Calculated properties

amorphous Ta2O5 with 4.7 OH per nm², Mo(CO)6 adsorbed, 1.27 nm² cell by transition-state theory on rev-vdW-DF2//r2SCAN+rVV10 (remark: not checked against measurements; one patch of a glass that a learned potential made; the slab has a lower form) -> Arrhenius activation energy of molecular desorption at 250 °C 0.50 eV, common logarithm of k_des in s⁻¹ for the molecularly adsorbed species leaving intact at 150 °C 11.3, common logarithm of k_des in s⁻¹ for the molecularly adsorbed species leaving intact at 250 °C 12.5
bare W(110) slab, MoOF4 adsorbed on a full inhibitor layer of (dimethylamino)trimethylsilane (bound by SiMe3(NMe2) → SiC5H14N* + ½ H2; 2.0 per nm²), supercell area of 1.48 nm² by transition-state theory on r2SCAN+rVV10 (remark: not checked against measurements; with estimated vibrations) -> Arrhenius activation energy of molecular desorption at 400 °C 1.96 eV, log₁₀ of the Arrhenius prefactor for desorption of the intact molecule, in s⁻¹, at 400 °C 18.5, common logarithm of k_des in s⁻¹ for the molecularly adsorbed species leaving intact at 250 °C -0.4, common logarithm of k_des in s⁻¹ for the molecularly adsorbed species leaving intact at 400 °C 3.9, common logarithm of k_des in s⁻¹ for the molecularly adsorbed species leaving intact at 550 °C 6.5
bare Ru(0001) slab, 2,2,6,6-tetramethyl-3,5-heptanedione (enol) adsorbed, supercell area of 1.57 nm² by transition-state theory on rev-vdW-DF2//r2SCAN+rVV10 (remark: this method missed its lab check on desorption) -> Arrhenius activation energy of molecular desorption at 250 °C 1.98 eV, common logarithm of k_des in s⁻¹ for the molecularly adsorbed species leaving intact at 150 °C -3.3, common logarithm of k_des in s⁻¹ for the molecularly adsorbed species leaving intact at 250 °C 1.2, common logarithm of k_des in s⁻¹ for the molecularly adsorbed species leaving intact at 350 °C 4.3, common logarithm of k_des in s⁻¹ for the molecularly adsorbed species leaving intact at 450 °C 6.4
amorphous Al2O3 with 7.2 OH per nm², HCOOH adsorbed, 1.11 nm² cell by transition-state theory on r2SCAN+rVV10 (remark: not checked against measurements; includes a surface proton's move; one patch of a glass that a learned potential made; the slab has a lower form) -> Arrhenius activation energy of molecular desorption at 250 °C 1.25 eV, log₁₀ of the Arrhenius prefactor for desorption of the intact molecule, in s⁻¹, at 250 °C 17.6, common logarithm of k_des in s⁻¹ for the molecularly adsorbed species leaving intact at 150 °C 2.6, common logarithm of k_des in s⁻¹ for the molecularly adsorbed species leaving intact at 250 °C 5.5, common logarithm of k_des in s⁻¹ for the molecularly adsorbed species leaving intact at 350 °C 7.4, common logarithm of k_des in s⁻¹ for the molecularly adsorbed species leaving intact at 450 °C 8.8
amorphous HfO2 film surface with an areal OH density of 6.7/nm², MoCl5 adsorbed on a full inhibitor layer of aniline (bound by aniline + OH* → C6H6N* + H2O; 4.2 per nm²), less one molecule per cell,, supercell area of 1.19 nm² by transition-state theory on rev-vdW-DF2//r2SCAN+rVV10 (remark: not checked against measurements; one patch of a glass that a learned potential made; with estimated vibrations) -> Arrhenius activation energy of molecular desorption at 400 °C 1.13 eV, common logarithm of k_des in s⁻¹ for the molecularly adsorbed species leaving intact at 250 °C 8.5, common logarithm of k_des in s⁻¹ for the molecularly adsorbed species leaving intact at 400 °C 10.9, common logarithm of k_des in s⁻¹ for the molecularly adsorbed species leaving intact at 550 °C 12.4
bare Cu(111) slab, (cyclopentadienyl)tris(dimethylamido)hafnium adsorbed on a full inhibitor layer of butyl(dimethylamino)dimethylsilane (bound by SiMe2(nBu)(NMe2) → SiC8H20N* + ½ H2; 1.3 per nm²), supercell area of 1.48 nm² by transition-state theory on r2SCAN+rVV10 (remark: not checked against measurements; with estimated vibrations) -> Arrhenius activation energy of molecular desorption at 250 °C 0.82 eV, log₁₀ of the Arrhenius prefactor for desorption of the intact molecule, in s⁻¹, at 250 °C 19.1, common logarithm of k_des in s⁻¹ for the molecularly adsorbed species leaving intact at 150 °C 9.3, common logarithm of k_des in s⁻¹ for the molecularly adsorbed species leaving intact at 250 °C 11.2, common logarithm of k_des in s⁻¹ for the molecularly adsorbed species leaving intact at 350 °C 12.4
amorphous Si3N4 surface with 4.3 NH2 nm⁻² and 4.3 NH nm⁻², MoO2Br2 adsorbed on a full inhibitor layer of acetylacetone (enol) (bound by Hacac + NH2* → C5H7O2* + NH3; 3.4 per nm²), supercell area of 1.16 nm² by transition-state theory on optB88-vdW//r2SCAN+rVV10 (remark: not checked against measurements; one patch of a glass that a learned potential made; the slab has a lower form; with estimated vibrations) -> Arrhenius activation energy of molecular desorption at 400 °C 0.96 eV, common logarithm of k_des in s⁻¹ for the molecularly adsorbed species leaving intact at 250 °C 8.0, common logarithm of k_des in s⁻¹ for the molecularly adsorbed species leaving intact at 400 °C 10.1, common logarithm of k_des in s⁻¹ for the molecularly adsorbed species leaving intact at 550 °C 11.4
amorphous SiO2 film surface with an areal OH density of 4.1/nm², thiophene adsorbed, supercell area of 1.45 nm² by transition-state theory on ωB97M-V//r2SCAN+rVV10 (remark: not checked against measurements; one patch of a glass that a learned potential made; the reference surface relaxed to a lower form; the slab has a lower form) -> Arrhenius activation energy of molecular desorption at 250 °C 0.60 eV, common logarithm of k_des in s⁻¹ for the molecularly adsorbed species leaving intact at 150 °C 8.7, common logarithm of k_des in s⁻¹ for the molecularly adsorbed species leaving intact at 250 °C 10.1, common logarithm of k_des in s⁻¹ for the molecularly adsorbed species leaving intact at 350 °C 11.0, common logarithm of k_des in s⁻¹ for the molecularly adsorbed species leaving intact at 450 °C 11.6
bare Mo(110), MoOCl4 adsorbed on a full inhibitor layer of acetic acid (bound by AcOH → C2H3O* + O* + ½ H2; 3.9 per nm²), 1.54 nm² cell by transition-state theory on rev-vdW-DF2//r2SCAN+rVV10 (remark: not checked against measurements; with estimated vibrations) -> Arrhenius activation energy of molecular desorption at 400 °C 1.47 eV, common logarithm of k_des in s⁻¹ for the molecularly adsorbed species leaving intact at 250 °C 3.4, common logarithm of k_des in s⁻¹ for the molecularly adsorbed species leaving intact at 400 °C 6.6, common logarithm of k_des in s⁻¹ for the molecularly adsorbed species leaving intact at 550 °C 8.6
clean Ge(100)-p(2×2) with buckled dimers, PCl3 adsorbed, supercell area of 1.28 nm² by transition-state theory on r2SCAN+rVV10 -> Arrhenius activation energy of molecular desorption at 250 °C 0.84 eV, log₁₀ of the Arrhenius prefactor for desorption of the intact molecule, in s⁻¹, at 250 °C 16.7, common logarithm of k_des in s⁻¹ for the molecularly adsorbed species leaving intact at 150 °C 6.7, common logarithm of k_des in s⁻¹ for the molecularly adsorbed species leaving intact at 250 °C 8.6, common logarithm of k_des in s⁻¹ for the molecularly adsorbed species leaving intact at 350 °C 9.9, common logarithm of k_des in s⁻¹ for the molecularly adsorbed species leaving intact at 450 °C 10.8
clean TiC(100), HfCl4 adsorbed, supercell area of 1.21 nm² by transition-state theory on rev-vdW-DF2//r2SCAN+rVV10 (remark: not checked against measurements) -> Arrhenius activation energy of molecular desorption at 250 °C 2.45 eV, common logarithm of k_des in s⁻¹ for the molecularly adsorbed species leaving intact at 150 °C -10.9, common logarithm of k_des in s⁻¹ for the molecularly adsorbed species leaving intact at 250 °C -5.3, common logarithm of k_des in s⁻¹ for the molecularly adsorbed species leaving intact at 350 °C -1.5, common logarithm of k_des in s⁻¹ for the molecularly adsorbed species leaving intact at 450 °C 1.2
pristine C54-TiSi2(001), tricarbonyl(trimethylenemethane)ruthenium adsorbed on a full inhibitor layer of bis(dimethylamino)dimethylsilane (bound by SiMe2(NMe2)2 → SiC4H12N* + C2H6N*; 1.3 per nm²), less one molecule per cell,, supercell area of 1.57 nm² by transition-state theory on optB88-vdW//r2SCAN+rVV10 (remark: not checked against measurements; the slab has a lower form; with estimated vibrations) -> Arrhenius activation energy of molecular desorption at 250 °C 1.95 eV, common logarithm of k_des in s⁻¹ for the molecularly adsorbed species leaving intact at 150 °C -4.0, common logarithm of k_des in s⁻¹ for the molecularly adsorbed species leaving intact at 250 °C 0.4, common logarithm of k_des in s⁻¹ for the molecularly adsorbed species leaving intact at 350 °C 3.4
H/O/TiN(111) with a full O layer on the next-layer N sites and an H:O ratio of 1:3, H sitting on O, tricarbonyl(trimethylenemethane)ruthenium adsorbed on a full inhibitor layer of trimethoxy(propyl)silane (bound by Si(nPr)(OMe)3 + H* → SiC5H13O2* + CH4O; 1.8 per nm²), less one molecule per cell,, supercell area of 1.62 nm² by transition-state theory on r2SCAN+rVV10 (remark: not checked against measurements; with estimated vibrations) -> Arrhenius activation energy of molecular desorption at 250 °C 0.71 eV, log₁₀ of the Arrhenius prefactor for desorption of the intact molecule, in s⁻¹, at 250 °C 17.6, common logarithm of k_des in s⁻¹ for the molecularly adsorbed species leaving intact at 150 °C 9.0, common logarithm of k_des in s⁻¹ for the molecularly adsorbed species leaving intact at 250 °C 10.7, common logarithm of k_des in s⁻¹ for the molecularly adsorbed species leaving intact at 350 °C 11.8
amorphous TiO2 film surface with an areal OH density of 4.1/nm², dicarbonyl(cyclopentadienyl)(ethyl)ruthenium adsorbed, supercell area of 1.46 nm² by transition-state theory on r2SCAN+rVV10 (remark: not checked against measurements; one patch of a glass that a learned potential made) -> Arrhenius activation energy of molecular desorption at 250 °C 0.86 eV, log₁₀ of the Arrhenius prefactor for desorption of the intact molecule, in s⁻¹, at 250 °C 18.0, common logarithm of k_des in s⁻¹ for the molecularly adsorbed species leaving intact at 150 °C 7.8, common logarithm of k_des in s⁻¹ for the molecularly adsorbed species leaving intact at 250 °C 9.7, common logarithm of k_des in s⁻¹ for the molecularly adsorbed species leaving intact at 350 °C 11.1, common logarithm of k_des in s⁻¹ for the molecularly adsorbed species leaving intact at 450 °C 12.0
native copper oxide modeled as Cu2O(100) with 5.6 bridging OH nm⁻², tetrakis(dimethylamido)hafnium adsorbed on a full inhibitor layer of bis(dimethylamino)dimethylsilane (bound by SiMe2(NMe2)2 + H* → SiC4H12N* + C2H7N; 1.4 per nm²), supercell area of 1.43 nm² by transition-state theory on r2SCAN+rVV10 (remark: not checked against measurements; with estimated vibrations) -> Arrhenius activation energy of molecular desorption at 250 °C 0.92 eV, log₁₀ of the Arrhenius prefactor for desorption of the intact molecule, in s⁻¹, at 250 °C 19.1, common logarithm of k_des in s⁻¹ for the molecularly adsorbed species leaving intact at 150 °C 8.1, common logarithm of k_des in s⁻¹ for the molecularly adsorbed species leaving intact at 250 °C 10.2, common logarithm of k_des in s⁻¹ for the molecularly adsorbed species leaving intact at 350 °C 11.6
bare Co(0001) slab, 3-hexyne adsorbed, supercell area of 0.84 nm² by transition-state theory on r2SCAN+rVV10 -> Arrhenius activation energy of molecular desorption at 250 °C 3.12 eV, log₁₀ of the Arrhenius prefactor for desorption of the intact molecule, in s⁻¹, at 250 °C 18.8, common logarithm of k_des in s⁻¹ for the molecularly adsorbed species leaving intact at 150 °C -18.4, common logarithm of k_des in s⁻¹ for the molecularly adsorbed species leaving intact at 250 °C -11.2, common logarithm of k_des in s⁻¹ for the molecularly adsorbed species leaving intact at 350 °C -6.4, common logarithm of k_des in s⁻¹ for the molecularly adsorbed species leaving intact at 450 °C -3.0